First-principles data

crystal	case	method	remark	result
gaseous ZrCl(NH2)3	name: triamidochlorozirconium	ωB97M-V//ωB97X-D3(BJ)	the ion is at best metastable	Zr 4d weight in the excess-electron MO of the relaxed anion 60 %; Zr 5s weight in the excess-electron MO of the relaxed anion 26 %; N 2p weight in the excess-electron MO of the relaxed anion 5 %; fraction of the relaxed anion's excess-electron orbital outside the occupied free-atom shells 6 %; RMS radius of the excess-electron orbital in the relaxed anion 1.9 Å
gaseous ZrOI2	name: diiodooxozirconium	ωB97M-V//ωB97X-D3(BJ)	-	Zr 4d weight in the excess-electron MO of the relaxed anion 69 %; Zr 5s weight in the excess-electron MO of the relaxed anion 26 %; RMS radius of the excess-electron orbital in the relaxed anion 1.7 Å
gaseous ZrF4	name: zirconium tetrafluoride	ωB97M-V//ωB97X-D3(BJ)	-	Zr 4d weight in the excess-electron MO of the relaxed anion 58 %; Zr 5s weight in the excess-electron MO of the relaxed anion 33 %; F 2p weight in the excess-electron MO of the relaxed anion 6 %; RMS radius of the excess-electron orbital in the relaxed anion 1.8 Å
gaseous Zr(NH2)2(NMe2)2	name: diamidobis(dimethylamido)zirconium	ωB97M-V//ωB97X-D3(BJ)	more diffuse functions might bind the anion more; the ion is at best metastable	Zr 4d weight in the excess-electron MO of the relaxed anion 68 %; Zr 5s weight in the excess-electron MO of the relaxed anion 17 %; fraction of the relaxed anion's excess-electron orbital outside the occupied free-atom shells 5 %; RMS radius of the excess-electron orbital in the relaxed anion 2.1 Å